Simulation summary

B6NP5 (space group Pmm2, #25) (-3% (001) biaxial strain) was studied in DFT-HSE06, where its volume per atom equals 10.0 A^3/atom.